r2SCAN + transition-state theory with a kT/h prefactor gives a Ge dangling bond (backed by two Si and one Ge) near the interface of SiO2 on relaxed Si0.5Ge0.5(001) (0.5 Å into the Si0.5Ge0.5 from interface 2, total charge 0, reaction: Ge-H + HCl → Ge-Cl + H2) (remark: one path at one site in one model; not checked against measurements) a log10 k_−1 (k_−1 in s⁻¹, reverse step, ZPE-corrected) at 125 °C of -0.5 and a log10 k_−1 (k_−1 in s⁻¹, reverse step, ZPE-corrected) at 400 °C of 5.2.